First-principles data

## ordered Ti0.5Zr1.5Si0.5Ge0.5 (space group P-6m2)
DFT (PBEsol) results
energy of formation: -0.6 eV per atom

## Cs2TeCl4Br2 (space group I4/mmm)
LAK results
hole mass (harmonic mean over directions): 1.327 m_e

## Sc2CF2 (space group P-3m1)
rVV10 results
energy of formation: -2.6 eV per atom

## Al2NiRu4W (space group R-3m), (10-10)-plane biaxial strain: -2.4%
hybrid DFT (HSE06) results
calculated band gap: 0.0 eV

## Ga2Co5Fe (space group I4/mmm), ε = +2% along [100], all other strain components zero
DFT (r2SCAN) results
net moment: 1.4 μB per atom

## RuGa2Al6 (space group P-62m)
DFT-LDA results
calculated band gap: 0.0 eV

## AlCdPdHf (space group F-43m)
HISS results
remark: without LO-TO splitting
top optical phonon: 220 cm⁻¹

## PdMoNb6 (space group I4/mmm)
MACE-MPA-0 (machine-learned potential) results
energy of formation: -0.1 eV per atom

## PtTaGe (space group P21/m)
DFT (r2SCAN) results
calculated band gap: 0.0 eV

## magnesium orthogermanate (space group I4/mmm)
DFT (PBEsol) results
refractive index at 193 nm: 2.202
extinction coefficient at 193 nm: 0.533
long-wavelength refractive index (mean over directions): 1.896
birefringence (extraordinary less ordinary index): -0.069
experiment: Mg2GeO4 (spinel, Fd-3m): refractive index 1.768 (at 589 nm)

## ordered Mg0.75Zn0.25S0.25Te0.75 (space group R3m)
PET-OMat-S (machine-learned potential) results
lowest optical phonon at the zone centre (negative if imaginary): 55.69 cm⁻¹

## C4H5NO3 (space group P212121), at p = 4 GPa
GW (G0W0@r2SCAN) results
calculated band gap: 7.0 eV